First-principles data

| Crystal | Case | Functional | Remark | Isotropic ¹⁷⁷Hf hyperfine coupling a [MHz] | Axial ¹⁷⁷Hf hyperfine coupling b (A∥ = a + 2b) [MHz] |
|---|---|---|---|---|---|
| monoclinic HfO2 | pair made of a fluorine atom occupying an oxygen lattice site and a zirconium atom occupying a hafnium lattice site (FO–ZrHf), charge 0, spin 1/2, on the O site with 3 Hf at a mean 2.08 Å, about C1 symmetry, nucleus: Hf with 7 O at 2.05 to 2.28 Å, 3.57 Å from the atom with the most spin | PBEsol on HSE06 geometries | hardly checked against measurements for such a metal; the isotropic part lacks core polarization | 5.62 | 0.43 |